RbNa2FeO2 (I4/mmm, #139) was studied in r2SCAN, where its volume equals 17.6 Å3/atom.
Within r2SCAN+rVV10, BaPtAs2 (Cmcm, #63) is found to have a volume of 24.8 Å3/atom.
Within r2SCAN, SrLaMgTaO6 (C2/m, #12) is found to have a theoretical density of 6.91 g/cm^3, an energy relative to the most stable decomposition products of 5 meV per atom and an E_coh per atom of 6.64 eV atom⁻¹.
KHgSb (P6_3/mmc, #194) was studied in HSEsol, where its theoretical density equals 5.91 g/cm^3 and its energy relative to the most stable decomposition products equals -73 meV per atom.
Ni2AlSi (I4/mmm, #139) was studied in PBE, where its net magnetic moment μ equals 0.00 μ_B/atom.
Within r2SCAN, LiCuFe2Se4 (Fmm2) is found to have a formation energy of -0.56 eV atom⁻¹.
germanane (GeH) (P6_3mc, #186) was studied in HSE06, where its calculated minimum direct band gap equals 1.78 eV.
Rb2AgMnCl6 (I4/mmm, #139) was studied in PBE, where its formation energy equals -1.35 eV atom⁻¹.
Within PBE+U, Co2CrBr6 (Pnnm, #58) is found to have a formation energy of -0.62 eV atom⁻¹.
Within PBE, CaMgSc4O8 (F-43m) is found to have a formation energy of -3.32 eV atom⁻¹.
Ba5PdPb2 (Fmmm, #69) was studied in r2SCAN, where its volume equals 41.8 Å3/atom.
Within rev-vdW-DF2, RbGeCl3 (R3c, #161) is found to have a theoretical density of 2.98 g/cm^3 and an energy relative to the most stable decomposition products of 14 meV per atom.
Within r2SCAN+D4, (H2OCl)(SO3Cl) (Cm, #8) is found to have a volume of 14.5 Å3/atom.
Co2ZnGa4Ge (C2/m, #12) was studied in r2SCAN, where its net magnetic moment μ equals 0.00 μ_B/atom.
Within GW (G0W0@r2SCAN), Ca2RhNbO6 (P2_1/m, #11) (start: r²SCAN) is found to have a calculated bandgap energy of 1.69 eV.
Within HSE06, NaAg2AlF6 (Fm-3m, #225) is found to have a calculated bandgap energy of 4.40 eV.